Computed values

Task: estimate the DFT-r2SCAN result for Ga₄CuPt₃Ba₂ in P-4m2.
Answer: Ga 4s electron count per atom (filled states) 1.4, centre of gravity of the occupied Ga 4s states with respect to the Fermi energy -6.33 eV, Ga 4p electron count per atom (filled states) 2.3 and centre of gravity of the occupied Ga 4p states with respect to the Fermi energy -3.08 eV

Q: What does DFT-r2SCAN give for orthorhombic SnAg₃?
A: The ρ × λ (worst axis) is 14.6 ×10⁻¹⁶ Ω m².

Q: What does r2SCAN+rVV10 give for AlNaCs₂Cl₆ in Fm-3m?
A: The energy above hull (E_hull) is 0.0 meV per atom, the E_coh per atom is 3.63 eV per atom and the density is 3.32 g cm⁻³.

Q: What does DFT-r2SCAN give for CdNaAs in Pnma?
A: The mean Bader effective charge QB of Na is 0.84 e, the mean Bader effective charge QB of Cd is 0.39 e and the mean Bader effective charge QB of As is -1.22 e.

Q: What does DFT-r2SCAN give for SrMg2PtSn in I4mm?
A: The N(EF) with SOC is 0.51 per eV per atom.

Q: What does DFT-r2SCAN give for AgPd₈ in I4/mmm?
A: The Pd 4d electron count per atom (filled states) is 9.3, the centre of gravity of the occupied Pd 4d states with respect to the Fermi energy is -2.38 eV, the Ag 4d electron count per atom (filled states) is 9.8 and the centre of gravity of the occupied Ag 4d states with respect to the Fermi energy is -4.16 eV.

Task: estimate the DFT-r2SCAN result for PdAl in P213.
Answer: bulk modulus B 166 GPa

Q: What does DFT-r2SCAN give for InPtRhZr in I-4m2?
A: The N(EF) is 0.17 per eV per atom.

Task: estimate the DFT-r2SCAN result for Mn₂Cr in P6₃/mmc.
Answer: E_form 0.2 eV per atom

Q: What does r2SCAN+U+rVV10 give for MnTl₂RbI₆ in P1?
A: The size of the Mn NMR quadrupolar coupling CQ is 15.2 MHz and the highest Mn NQR frequency is 4.46 MHz.

Task: estimate the r2SCAN+U result for Eu2Cr2O7 in C2/m.
Answer: average volume per atom 15 Å^3/atom

Q: What does r2SCAN+rVV10 give for TiAgRbTe₃ in P2₁/m?
A: The Vzz at the Ti nucleus is -2.63 ×10²¹ V/m², the electric field gradient asymmetry η at the titanium nucleus is 0.04, the size of the Ti NMR quadrupolar coupling CQ is 15.7 MHz and the highest Ti NQR frequency is 3.37 MHz.

Q: What does DFT-r2SCAN give for Ni₄ZrSc₂Si₄ in Immm?
A: The mean imaginary dielectric constant ε₂ due to interband transitions at wavelengths of 800 to 2500 nm is 27.

Q: What does r2SCAN+rVV10 give for InSc₂K₃Te₆ in C2/m?
A: The E_form is -1.2 eV per atom.

Task: estimate the DFT-r2SCAN result for Sn₂Zn in Fm-3m.
Answer: absorptive part of the interband relative permittivity at 0.5 eV 123, absorptive part of the interband relative permittivity at 0.75 eV 55, absorptive part of the interband relative permittivity at 1 eV 32, absorptive part of the interband relative permittivity at 1.25 eV 25, absorptive part of the interband relative permittivity at 1.5 eV 25 and absorptive part of the interband relative permittivity at 2 eV 6.8

Task: estimate the DFT-r2SCAN result for SnCu₂BaS₄ in P3₁21.
Answer: in-plane (ab) hole effective mass 0.90 m0 and effective mass of holes in the c direction 3.4 m0

Q: What does DFT-r2SCAN give for LaCu6Zn6 in Immm?
A: The closest Cu–Cu contact distance is 2.43 angstrom, the nearest-neighbour bond length d(Cu–Zn) is 2.51 angstrom, the closest Zn–Zn contact distance is 2.59 angstrom and the nearest-neighbour bond length d(La–Zn) is 3.06 angstrom.

Q: What does DFT-HSE06 give for PaPdKSe₃ in Cmcm?
A: The calculated bandgap energy is 1.4 eV.

Q: What does DFT-r2SCAN give for Ni₁₉Lu₅B₆ in P6/mmm?
A: The absorptive part of the interband relative permittivity at 3 eV is 10 and the absorptive part of the interband relative permittivity at 5 eV is 8.1.

Q: What does DFT-r2SCAN give for ZnPt₂Ba₂ in Immm?
A: The E_form is -0.7 eV per atom.

Task: estimate the r2SCAN+rVV10 shifted to the HSE06 gap result for C₁₈H₁₀Cl₂ in P-1.
Answer: calculated onset–gap separation (E_onset − E_gap) 0.05 eV, photon energy at which the direct absorption coefficient reaches 10 μm⁻¹ 2.13 eV, absorption coefficient at 589 nm from direct transitions 8.3 per μm and ideal solar cell efficiency η (thickness L = 0.5 μm, direct absorption) 18.9 %

Task: estimate the DFT-r2SCAN result for Zn2TeS in P-4m2.
Answer: bulk modulus B 61 GPa

Task: estimate the DFT-r2SCAN result for InCuTi₃ in C2/m.
Answer: Ti 3d electron count per atom (filled states) 2.9, centre of gravity of the occupied Ti 3d states with respect to the Fermi energy -1.31 eV, Cu 3d electron count per atom (filled states) 9.7, centre of gravity of the occupied Cu 3d states with respect to the Fermi energy -3.50 eV, In 5s electron count per atom (filled states) 1.2 and centre of gravity of the occupied In 5s states with respect to the Fermi energy -6.17 eV

Q: What does r2SCAN+rVV10 give for Bi₂Eu in Cmcm (remark: metallic, and in good metals electrons carry most of the heat)?
A: The K/μ is 1.80, the speed of sound (longitudinal) is 2.74 km s⁻¹, the shear wave velocity is 1.55 km s⁻¹, the Debye velocity is 1.72 km s⁻¹, the Debye temp. is 163 K and the minimum lattice contribution to the thermal conductivity is 0.33 W/(m K).